DFT results

Formula, Symmetry, Case, Method, Remark, Result
KRh2P2, "I4/mmm, No. 139", -, r2SCAN meta-GGA, -, density of states within about 0.2 eV of the Fermi level 0.293 states/eV per atom
Fe2Ir (110) surface, "C2/m, No. 12", 7.9 Å thick, DFT (PBEsol), -, density of states within about 0.2 eV of the Fermi level 1.352 states/eV per atom; spin polarisation near the Fermi level -2.19 %; largest spin moment on one atom 2.856 μB
TiIrAu, -, "slab cut parallel to the (100) plane, about 13 Å thick, orientation given in the ordered crystal's axes, with silver in place of the outermost gold", HSE06 hybrid DFT, -, density of states within about 0.2 eV of the Fermi level 0.444 states/eV per atom
V4Rh5, -, "slab cut parallel to the (100) plane, parent-cubic {110} orientation, thickness of about 8 Å, with replacement of the outermost rhodium by iridium", MS-B86bl, -, density of states within about 0.2 eV of the Fermi level 1.028 states/eV per atom
Ir3Ga2Al, "P4/mmm, No. 123", -, MS1, -, density of states within about 0.2 eV of the Fermi level 0.379 states/eV per atom
Ag7Cu3 (110) surface, "P4mm, No. 99", 6.0 Å thick, optPBE-vdW, doubtful, density of states within about 0.2 eV of the Fermi level 0.287 states/eV per atom
TiTe (001) surface, "Pnma, No. 62", 10.0 Å thick, DFT (PBEsol), -, density of states within about 0.2 eV of the Fermi level 1.076 states/eV per atom
IrRh2CoAl4 (11-20) surface, "R-3m, No. 166", 10.4 Å thick, r2SCAN+rVV10, -, density of states within about 0.2 eV of the Fermi level 0.484 states/eV per atom
Ti3TaAl2C2 (11-20) surface, "P3m1, No. 156", 4.6 Å thick, optB88-vdW, -, density of states within about 0.2 eV of the Fermi level 0.758 states/eV per atom
Ni3AuSn6 (11-20) surface, "R-3m, No. 166", 6.4 Å thick, v2-sregTM, -, density of states within about 0.2 eV of the Fermi level 0.598 states/eV per atom
La2RhSn4 (010) surface, "Amm2, No. 38", 11.5 Å thick, r2SCAN+SOC, -, density of states within about 0.2 eV of the Fermi level 0.687 states/eV per atom
TaRh5Ga4, "P4/mmm, No. 123", -, DFT (PBEsol), -, density of states within about 0.2 eV of the Fermi level 0.346 states/eV per atom; shear modulus (Hill average) 89.57 GPa; Young's modulus (Hill average) 237.2 GPa; elastic constant C11 346.7 GPa; elastic constant C12 150.3 GPa; elastic constant C13 177.4 GPa
LiRuO3 (001) surface, "Pnma, No. 62", 10.0 Å thick, r2SCAN meta-GGA, -, density of states within about 0.2 eV of the Fermi level 0.468 states/eV per atom
TaRh2, Pnma, "(001) surface, 8.2 Å film", r2SCAN meta-GGA, -, density of states within about 0.2 eV of the Fermi level 0.542 states/eV per atom
CaSc4Pd5, -, "(110) film, about 9 Å thick (on the ordered crystal's own axes), with Ba for the outermost Ca", r2SCAN meta-GGA, -, density of states within about 0.2 eV of the Fermi level 0.620 states/eV per atom
D1a WNi4 (101) surface, -, 9.0 Å thick, r2SCAN+rVV10, -, density of states within about 0.2 eV of the Fermi level 0.860 states/eV per atom